First-principles data

Within PBEsol on HSE06 geometries, the Si$_{Al}$–Mg$_{Al}$ center in w-AlN (charge +1, spin 1/2, about C1 symmetry) is found to have a total aluminum spin population of 0.02 electrons, a total magnesium spin population of 0.02 electrons, a total nitrogen spin population of 0.97 electrons and a total silicon spin population of 0.00 electrons.
Within r²SCAN on HSE06 geometries, Ga on Al's site next to a vacancy of O in θ-Al2O3 in C2/m (charge +1, spin 1/2, on the Al site with 4 O at a mean 1.77 Å and the O site with 3 Al at a mean 1.83 Å, about Cs symmetry) (remark: this charge is never the stable one) is found to have a total aluminum spin population of 0.16 electrons, a total gallium spin population of 0.48 electrons and a total oxygen spin population of 0.36 electrons.